Computed values

We ran PBE0@PBE on hexagonal SiSn (P6₃mc) (at 2 GPa) and found that its theoretical electronic band gap is 1.4 eV.

When tetragonal CaSiO₂S (P4mm) is calculated with RPA@r²SCAN, the E_form is -2.5 eV per atom.

When trigonal SrBaCu₂As₂ (P-3m1) is calculated with hybrid DFT (HSE06), the atomic volume is 24 Å³ per atom.

We ran CHGNet 0.3.0+D3(BJ) (machine-learned potential) on orthorhombic LaGaO3 (Pnma) (-0.75% biaxial strain in the (001) plane) and found that its strain energy per atom is 0.955 meV/atom and its direction-averaged in-plane stress σip (positive for tension) is -1.691 GPa.